Simulation summary

HSE06 hybrid DFT run on tetragonal LiCuCdGeS4 (I-4, #82) finished: computed direct band gap = 2.48 eV, computed electronic band gap Eg with SOC included = 2.47 eV
r2SCAN meta-GGA run on tetragonal K2Mg2BiSb (P4mm, #99) finished: density = 3.87 g/cm³, E_compound − E_competing phases = 2 meV atom⁻¹, atomisation energy per atom = 2.35 eV/atom
r2SCAN meta-GGA run on Rb2CaHgF6 (P21/c) finished: incompressibility = 54 GPa
r2SCAN meta-GGA run on tetragonal Hf6Os5Au2 (I4/mmm, #139) finished: cell volume per atom = 17.4 Å3/atom
r2SCAN meta-GGA run on Ta5PtZn2 (P-4m2) finished: ΔEf = -0.15 eV/atom
r2SCAN meta-GGA run on tetragonal Sc2Ta2Ni2Pt3 (I4/mmm, #139), neutral Ni vacancy finished: net moment change per monovacancy (ΔM_vac) = 0.00 Bohr magnetons
r2SCAN meta-GGA run on rhombohedral Li3Ti7Ir7Cu3Ga3Sb4(10-11) surface (R3, #146) (remark: may be polar) finished: γ_surf = 1.57 J/m^2
r2SCAN meta-GGA run on Sr4GeSi3O8(OH)8 (P1) finished: density = 3.62 g/cm³, E_compound − E_competing phases = 3 meV atom⁻¹, atomisation energy per atom = 5.09 eV/atom
r2SCAN meta-GGA run on monoclinic ZnAl3GeN5(10-2) surface (P21, #4) finished: γ_surf = 2.04 J/m^2
r2SCAN meta-GGA run on rhombohedral Ba3IrO6 (R-3c, #167) finished: net spin moment = 0.00 μB/atom
r2SCAN meta-GGA run on ZrCo (Cmcm) finished: density = 7.60 g/cm³, E_compound − E_competing phases = 106 meV atom⁻¹, atomisation energy per atom = 5.42 eV/atom, density of states at the Fermi level = 0.69 per eV per atom; vs expt.: ZrCo (Pm-3m): density 7.7 g/cm³
HSE06 hybrid DFT run on Cs2NdYTe4 (P2/m) (remark: 4f levels left out) finished: computed Eg = 1.96 eV
r2SCAN meta-GGA run on BaSrZr2Nb2Ge2O2 (P4/nmm) finished: density = 6.71 g/cm³, E_compound − E_competing phases = 105 meV atom⁻¹, atomisation energy per atom = 5.69 eV/atom, density of states at the Fermi level = 0.53 per eV per atom
HSE06 hybrid DFT run on monoclinic RuBe2H6 (C2/m, #12) finished: computed direct band gap = 4.59 eV, computed electronic band gap Eg with SOC included = 4.11 eV
r2SCAN meta-GGA run on trigonal Cu3Te2Se (P-3m1, #164), ISPIN = 1 finished: density = 6.37 g/cm³, atomisation energy per atom = 3.25 eV/atom, density of states at the Fermi level = 0.408 per eV per atom
HSE06 hybrid DFT run on AgCuBeSiTe4 (I-4) finished: net spin moment = 0.00 μB/atom